Formula  Space group  Theory  Result  expt.
CoInF$_7$  P2$_1$  r2SCAN+U+rVV10  mass density 4.84 g cm⁻³; signed distance to the hull of all other phases (positive above) 30 meV/atom  -
ordered Ta$_{0.5}$Nb$_{0.5}$S$_2$  Pmma  r2SCAN+rVV10  mass density 5.68 g cm⁻³; signed distance to the hull of all other phases (positive above) -6 meV/atom  -
B2 PdBe  Pm-3m  DFT-PBEsol  mass density 8.75 g cm⁻³; signed distance to the hull of all other phases (positive above) -53 meV/atom; electronic DOS g(E$_F$) 0.48 per eV per atom  density 8.54 g/cm³ (X-ray density)
Bi$_4$OTe$_3$IF$_3$  P3m1  r2SCAN+rVV10  mass density 7.94 g cm⁻³; signed distance to the hull of all other phases (positive above) 148 meV/atom; cohesive energy of the solid 3.16 eV per atom  -
α-Cu$_3$(AsO$_4$)$_2$  P2$_1$/c  r2SCAN+U  mass density 5.24 g cm⁻³; signed distance to the hull of all other phases (positive above) -20 meV/atom  density 5.032 g/cm³ (synthetic monoclinic P21/c, X-ray density from cell)
Cu$_4$BeO$_5$  I-4m2  r2SCAN+U  mass density 5.74 g cm⁻³; signed distance to the hull of all other phases (positive above) 22 meV/atom  -
CaCuBi  P6$_3$/mmc  DFT-r2SCAN  mass density 6.97 g cm⁻³; signed distance to the hull of all other phases (positive above) 51 meV/atom; cohesive energy of the solid 3.33 eV per atom; electronic DOS g(E$_F$) 0.03 per eV per atom  -
GaBN$_2$  P2$_1$  DFT-r2SCAN  mass density 4.54 g cm⁻³; signed distance to the hull of all other phases (positive above) 46 meV/atom; cohesive energy of the solid 5.62 eV per atom  -